Compound & Symmetry & Case & Method & Result & experiment \\
\hline
BaGa$_4$O$_7$ & C2/c & - & HSE & unit cell dimension a 13.69 Å; b-axis lattice constant 9.420 Å; unit-cell edge length c 5.797 Å & - \\
HgZn2STe2 & P3m1 & Cu substituting for Zn (next to 4 Te), 1 in 8 & r²SCAN & unit cell dimension a 4.211 Å; unit-cell edge length c 10.62 Å; doped-site bond distance d$_{avg}$, averaged over the 4 nearest neighbours 2.533 Å; volumetric strain based on volume per atom -1.741 % & - \\
Ca2AgIn & Fm-3m & - & r²SCAN & unit cell dimension a 7.539 Å & - \\
ordered Sn$_{0.6}$Ge$_{0.4}$S$_{0.4}$Se$_{1.6}$ & Cm & - & HSE06+D3 & unit cell dimension a 14.21 Å; b-axis lattice constant 3.689 Å; unit-cell edge length c 14.16 Å; ρ$_{calc}$ 5.357 g/cc; mean NN distance 2.558 Å; angle β between the conventional lattice vectors a and c 91.27 ° & - \\
ordered Cd$_{0.8}$Zn$_{0.2}$Se$_{0.2}$Te$_{0.8}$ & R3m & - & r²SCAN & unit cell dimension a 4.511 Å; unit-cell edge length c 55.46 Å; ρ$_{calc}$ 5.629 g/cc; mean NN distance 2.727 Å; shortest nearest-neighbor distance 2.646 Å & - \\
Mg$_3$Zn$_4$O$_7$ & Imm2 & $\mathrm{F_{O}}$ (site 4 of 4), 1 out of 14 & r²SCAN & unit cell dimension a 3.252 Å; b-axis lattice constant 22.75 Å; unit-cell edge length c 4.574 Å; doped-site bond distance d$_{avg}$, averaged over the 4 nearest neighbours 2.156 Å; volumetric strain based on volume per atom 2.346 % & - \\
quadruple perovskite YFe4Cu3O12 & Im-3 & Ir substituting for Fe, 1 in 8 & r²SCAN & unit cell dimension a 7.315 Å; doped-site bond distance d$_{avg}$, averaged over the 6 nearest neighbours 1.965 Å; volumetric strain based on volume per atom 1.393 % & - \\
CuF$_3$ & - & $\mathrm{O_{F}}$ in a sheet, 1 out of 24 & HSE & unit cell dimension a 5.030 Å; vertical distance between the top and bottom atoms 2.106 Å; doped-site bond distance d$_{avg}$, averaged over the 2 nearest neighbours 1.944 Å; per-atom area change ΔA/A$_0$ 0.230 % & - \\
ScSb & P6$_3$/mmc & - & r²SCAN & unit cell dimension a 4.160 Å; unit-cell edge length c 13.73 Å & - \\
Pb$_7$Se$_4$Te$_3$ & Cm & $\mathrm{P_{Se}}$ (site 2 of 4), 1 out of 12 & GGA-PBEsol & unit cell dimension a 7.573 Å; b-axis lattice constant 4.397 Å; unit-cell edge length c 25.48 Å; doped-site bond distance d$_{avg}$, averaged over the 6 nearest neighbours 2.906 Å; volumetric strain based on volume per atom -0.979 % & - \\
Ca2Ag & I4/mmm & Au substituting for Ag, 1 in 9 & r²SCAN & unit cell dimension a 3.704 Å; unit-cell edge length c 13.39 Å; doped-site bond distance d$_{avg}$, averaged over the 8 nearest neighbours 3.136 Å; volumetric strain based on volume per atom -0.518 % & - \\
Y$_{18}$AgPd$_{11}$Cu$_6$ & P31m & - & r²SCAN & unit cell dimension a 8.560 Å; unit-cell edge length c 12.12 Å & - \\
TiPt$_4$Pd$_3$Si$_8$ & Pm & $\mathrm{Co_{Pt}}$ (site 3 of 4), 1 out of 8 & r²SCAN & unit cell dimension a 5.546 Å; b-axis lattice constant 3.490 Å; unit-cell edge length c 12.31 Å; doped-site bond distance d$_{avg}$, averaged over the 10 nearest neighbours 2.623 Å; volumetric strain based on volume per atom -1.371 % & - \\
ordered Zr$_{0.5}$Ti$_{0.5}$NbN$_2$ & P3m1 & $\mathrm{O_{N}}$ (next to 3 Nb and 3 Ti), 1 out of 16 & r²SCAN & unit cell dimension a 3.009 Å; unit-cell edge length c 10.94 Å; doped-site bond distance d$_{avg}$, averaged over the 6 nearest neighbours 2.243 Å; volumetric strain based on volume per atom 0.195 % & - \\
LiVPO$_5$ & Pnma & $\mathrm{Mg_{Li}}$, 1 out of 4 & r²SCAN & unit cell dimension a 7.170 Å; b-axis lattice constant 6.406 Å; unit-cell edge length c 7.275 Å; doped-site bond distance d$_{avg}$, averaged over the 6 nearest neighbours 2.073 Å; volumetric strain based on volume per atom 0.410 % & - \\
Ba3Fe2AlO9 & P-3m1 & - & r²SCAN & unit cell dimension a 5.533 Å; unit-cell edge length c 6.780 Å & - \\
GaAl$_2$C & P6$_3$/mmc & $\mathrm{Si_{Ga}}$, 25% Si-doped & r²SCAN & unit cell dimension a 3.048 Å; unit-cell edge length c 13.09 Å; doped-site bond distance d$_{avg}$, averaged over the 12 nearest neighbours 2.910 Å; volumetric strain based on volume per atom -1.265 % & - \\
MgRhZn & Pm & - & r²SCAN & unit cell dimension a 3.095 Å; b-axis lattice constant 4.267 Å; unit-cell edge length c 6.804 Å; ρ$_{calc}$ 7.309 g/cc; mean NN distance 2.643 Å; Mg–neighbour distance averaged over the 14 closest atoms 2.859 Å & - \\
Yb$_2$CN$_2$O$_2$ & P$\bar{3}$m1 & $\mathrm{Si_{C}}$, 1 out of 4 & r²SCAN & unit cell dimension a 3.645 Å; unit-cell edge length c 8.356 Å; doped-site bond distance d$_{avg}$, averaged over the 2 nearest neighbours 1.577 Å; volumetric strain based on volume per atom 2.555 % & - \\
Rb2NaVF6 & Fm-3m & - & GGA-PBEsol & unit cell dimension a 8.436 Å & a = 8.468 Å (elpasolite, powder diffraction) \\
ordered CuIn$_{0.5}$Al$_{0.5}$O$_2$ & Imm2 & $\mathrm{Ge_{In}}$, 1 out of 4 & r²SCAN & unit cell dimension a 3.031 Å; b-axis lattice constant 22.84 Å; unit-cell edge length c 5.352 Å; doped-site bond distance d$_{avg}$, averaged over the 6 nearest neighbours 2.058 Å; volumetric strain based on volume per atom -1.549 % & - \\
BaH$_2$O$_7$Br$_2$ & C2/c & - & r²SCAN & unit cell dimension a 12.88 Å; b-axis lattice constant 7.940 Å; unit-cell edge length c 9.062 Å & - \\
PtS$_2$O$_8$ & C2/m & $\mathrm{Al_{Pt}}$, 1 out of 4 & r2SCAN+D3(BJ) & unit cell dimension a 9.496 Å; b-axis lattice constant 6.709 Å; unit-cell edge length c 4.526 Å; doped-site bond distance d$_{avg}$, averaged over the 6 nearest neighbours 1.916 Å; volumetric strain based on volume per atom -1.204 % & - \\
RbTlZn$_2$Sb$_2$ & P$\bar{3}$m1 & - & r²SCAN & unit cell dimension a 4.529 Å; unit-cell edge length c 10.67 Å; ρ$_{calc}$ 5.818 g/cc; mean NN distance 2.979 Å; shortest nearest-neighbor distance 2.616 Å & - \\